Calculated properties

orthorhombic GdAlO3 (001) with a fluorite CaF2 (110) overlayer; r2SCAN+rVV10 with HSE06 band edges (remark: 4f levels left out); valence band discontinuity ΔEv (positive if higher in CaF2): -2.90 eV; conduction band discontinuity ΔEc (positive if higher in CaF2): -0.241 eV
Cmcm BaPdS2(010) on P42/mnm TiO2(101); r2SCAN+rVV10; work of separation W_sep: 0.582 J/m2; minimum interfacial distance: 2.63 angstrom; interface dipole potential step ΔV: -1.32 eV
ScAlCO (P63mc); r2SCAN meta-GGA; modulus of elasticity in shear: 128 GPa; E-modulus: 312 GPa
1L SnS2 contacted by NbSe2; r2SCAN+rVV10; work per unit area to rigidly separate the interface: 0.237 J/m2; interfacial spacing: 3.39 angstrom; work function Φ of the contact: 5.79 eV; shift of the vacuum level caused by the 2D overlayer: -0.0906 eV
TiGe2 deposited on BP (001); r2SCAN meta-GGA; interfacial energy γ: 1.20 J/m2
Fm-3m PbTe(110) on Pm-3m CsPbCl3(110); r2SCAN+rVV10; work of separation W_sep: 0.365 J/m2; minimum interfacial distance: 3.08 angstrom; interface dipole potential step ΔV: 0.0429 eV
InSe on HfNI; r2SCAN+rVV10 with HSE06 band edges (remark: this method failed a lab check: barrier for holes); valence band discontinuity ΔEv (positive if higher in HfNI): 1.20 eV
trigonal MgI2 (0001) on a ferroelectric orthorhombic ZrO2 (100) substrate; r2SCAN+rVV10; work of separation W_sep: 0.267 J/m2; minimum interfacial distance: 3.34 angstrom; interface dipole potential step ΔV: -0.415 eV
fluorite CaF2 (111) on a cubic Si (111) substrate, lattice match 3; r2SCAN+rVV10; minimum interfacial distance: 1.75 angstrom
Fm-3m Au(100) on R-3m CuGaO2(01-12); r2SCAN+rVV10 with HSE06 band edges (remark: this method failed a lab check: a barrier's change between two metals on one substrate); n-type SBH: 1.14 eV; p-type SBH: 1.30 eV
W3Cd on top of Al2O3; r2SCAN with HSE06 band edges (remark: a learned potential made the glass; doubtful); p-type SBH: 4.24 eV
β′-TaRu (101) on a monoclinic Hf2Te (001) substrate; r2SCAN+rVV10; work of separation W_sep: 2.39 J/m2; minimum interfacial distance: 2.53 angstrom; ΔΦ (TaRu relative to Hf2Te): 1.17 eV
2D heterostructure PbO/HfS2; r2SCAN+rVV10 with HSE06 band edges (remark: unreliable, as it has next to no gap); conduction band discontinuity ΔEc (positive if higher in PbO): 2.69 eV
Fm-3m TiN(100) on P4mm PbTiO3(210); r2SCAN+rVV10; minimum interfacial distance: 2.00 angstrom; interface dipole potential step ΔV: -0.622 eV
monoclinic TaSb2 (10-1) on a cubic ZrRh3 (111) substrate; r2SCAN+rVV10; work of separation W_sep: 2.61 J/m2; minimum interfacial distance: 2.50 angstrom; ΔΦ (TaSb2 relative to ZrRh3): 0.361 eV
bcc Na (100) on a rhombohedral Ni3Se2 (10-11) substrate; r2SCAN+rVV10; work of separation W_sep: 1.19 J/m2; minimum interfacial distance: 2.66 angstrom; ΔΦ (Na relative to Ni3Se2): -1.96 eV
orthorhombic Al2TiO5 (010) with an InSe (0001) (P-6m2) overlayer; r2SCAN+rVV10 with HSE06 band edges; valence band discontinuity ΔEv (positive if higher in InSe): 3.40 eV; conduction band discontinuity ΔEc (positive if higher in InSe): -0.219 eV
fcc Al (111) on a cubic Bi4Si3O12 (100) substrate, lattice match 3; r2SCAN+rVV10 with HSE06 band edges (remark: this method failed a lab check: a barrier's change between two metals on one substrate); n-type SBH: 2.05 eV; p-type SBH: 2.79 eV
1L PbI2 contacted by Ti2CCl2; r2SCAN+rVV10 with HSE06 band edges (remark: this method failed a lab check: a barrier's change between two contacts, against spectra); p-type SBH: 1.84 eV
rhombohedral Ni3S2 (10-11) on a tetragonal Ba3In2O6 (001) substrate; r2SCAN+rVV10 with HSE06 band edges (remark: this method failed a lab check: a barrier's change between two metals on one substrate); n-type SBH: 0.0257 eV; p-type SBH: 2.09 eV
Mo3Pt on top of ZrO2; r2SCAN with HSE06 band edges (remark: a learned potential made the glass; doubtful); p-type SBH: 3.74 eV
Rh3Ir5 (P4/mmm); r2SCAN meta-GGA; bulk modulus B0: 342 GPa
FeB-type ZrGe (001) on a hexagonal MnTe (10-10) substrate; r2SCAN+rVV10 with HSE06 band edges (remark: this method failed a lab check: a barrier's change between two metals on one substrate); n-type SBH: 0.519 eV; p-type SBH: 0.546 eV
In0.0625Ga0.9375As/Al0.4375Ga0.5625As0.625P0.375, coherently strained to (001)-oriented GaAs; HSE06 + SOC; conduction band discontinuity ΔEc (positive if higher in Al0.4375Ga0.5625As0.625P0.375): 0.290 eV; valence band discontinuity ΔEv (positive if higher in In0.0625Ga0.9375As): 0.392 eV; computed bandgap of In0.0625Ga0.9375As: 1.19 eV; computed bandgap of Al0.4375Ga0.5625As0.625P0.375: 1.87 eV
I-42d MgGeP2(110) on Cmce P(010); r2SCAN+rVV10; work of separation W_sep: 0.228 J/m2; minimum interfacial distance: 2.23 angstrom; interface dipole potential step ΔV: 0.156 eV
fcc Cu (110) on a monoclinic YNbO4 (010) substrate; r2SCAN+rVV10; minimum interfacial distance: 1.96 angstrom; interface dipole potential step ΔV: 0.824 eV
bcc W (100) on an orthorhombic BaGeO3 (001) substrate; r2SCAN+rVV10 (remark: this method failed a lab check: work of separation); work of separation W_sep: 1.35 J/m2
cubic Lu2O3 (110) on a cubic CaS (100) substrate; r2SCAN+rVV10; work of separation W_sep: 0.873 J/m2; minimum interfacial distance: 2.33 angstrom; interface dipole potential step ΔV: -0.548 eV
interface between Ru (0001) and Ga2O3 (11−20) (corundum structure); r2SCAN+rVV10 with HSE06 band edges; n-type SBH: 1.08 eV
tetragonal InGaAs2 (100) [zincblende (110)] with a tetragonal CaO2 (001) overlayer, lattice match 2; r2SCAN+rVV10 with HSE06 band edges; valence band discontinuity ΔEv (positive if higher in CaO2): -1.73 eV; conduction band discontinuity ΔEc (positive if higher in CaO2): 2.82 eV
orthorhombic BeSiN2 (010) on a rhombohedral AlF3 (11-20) substrate, lattice match 2; r2SCAN+rVV10; work of separation W_sep: 1.73 J/m2; minimum interfacial distance: 1.63 angstrom; interface dipole potential step ΔV: -1.16 eV
Ba2Ga3Ge (Fmmm); r2SCAN meta-GGA; bulk modulus B0: 45 GPa